DFT results

LAK on r²SCAN geometries predicts that an O atom (bonded to 1 In, 1 Ga and 1 Zn; 3.11 Å from the defect) at an O vacancy holding two H (charge 0; as two H on metals; the missing O was bonded to 1 In, 2 Ga and 1 Zn; nearest metals Ga at 2.0 Å, Ga at 2.2 Å, In at 2.3 Å, Zn at 2.8 Å and Ga at 3.4 Å) in amorphous phase of In-Ga-Zn-O with 2:3:1 cation stoichiometry (remark: such values missed their lab check; a learned potential made the glass) has a ¹⁷O quadrupole coupling constant (C_Q) of 4.17 MHz. r2SCAN gives an O atom (bonded to 1 In and 2 Ga at 1.86 to 2.20 Å) (the higher in coupling of 2 such) in amorphous ternary oxide containing indium and gallium in a mole ratio of 1 to 5 (pristine, quenched model 8) (remark: such values missed their lab check; a learned potential made the glass) a ¹⁷O quadrupole coupling constant (C_Q) of 4.89 MHz and an asymmetry parameter of the nuclear quadrupole interaction of 0.31.